Computed values

When potassium copper trifluoride (KCuF3) (P4/mbm) is calculated with r2SCAN+U, the formation energy is -2.42 eV per atom. When BSeF (P2_1/m) is calculated with r2SCAN+rVV10, the formation energy is -1.36 eV per atom. When HfTiNiRh (F-43m) is calculated with r2SCAN, the formation energy is -0.56 eV per atom. We ran r2SCAN on Al9Si2O16(BO3) (Cm) and found that its formation energy is -3.19 eV per atom. When Sc8Ru2Pd (Imm2) is calculated with r2SCAN, the formation energy is -0.43 eV per atom. We ran r2SCAN+rVV10 on CsZnSbTe3 (Cmcm) and found that its formation energy is -0.62 eV per atom. We ran r2SCAN+rVV10 on Cs2ZnBiH (P2_1/m) and found that its formation energy is -0.40 eV per atom. We ran r2SCAN on Pd5AlSb (P4/mmm) and found that its formation energy is -0.58 eV per atom. We ran r2SCAN on Ra2PbO4 (I4/mmm) and found that its formation energy is -2.12 eV per atom. We ran r2SCAN on LiCoUS3 (P2_1/m) and found that its formation energy is -1.33 eV per atom. When La15YMg4 (P4/mmm) is calculated with r2SCAN, the formation energy is -0.03 eV per atom. We ran r2SCAN on Li2Ga2GeS6 (Fdd2) and found that its formation energy is -0.94 eV per atom. We ran r2SCAN on NaAgOsCl6 (P-31c) and found that its formation energy is -0.94 eV per atom. We ran r2SCAN on LiSr2ScB4O10 (P2_1/c) and found that its formation energy is -3.01 eV per atom. We ran r2SCAN on SrSnV2O8 (C2/c) and found that its formation energy is -2.59 eV per atom. When Zr6RuGa2 (P-62m) is calculated with r2SCAN, the formation energy is -0.47 eV per atom. When PrCu2Sn2 (P4/nmm) is calculated with r2SCAN, the formation energy is -0.46 eV per atom. We ran r2SCAN on IrPtAg (P4/nmm) and found that its formation energy is 0.00 eV per atom. We ran r2SCAN on Cu2Se (P4212) and found that its formation energy is -0.12 eV per atom. Measurements on Cu2Se (α) find a formation enthalpy of -59.3 kJ/mol (298.15 K, direct synthesis calorimetry). We ran r2SCAN+rVV10 on C9H16N2O3 (P-1) and found that its formation energy is -0.34 eV per atom. We ran r2SCAN on Ho3Ni6Si2 (Im-3m) and found that its formation energy is -0.68 eV per atom. We ran r2SCAN on Fe2Pd3Cu3 (Immm) and found that its formation energy is -0.07 eV per atom. When Ba2MgFeO6 (Fm-3m) is calculated with r2SCAN+U, the formation energy is -2.27 eV per atom. When Ca2IrGa2 (C2/m) is calculated with r2SCAN, the formation energy is -0.62 eV per atom.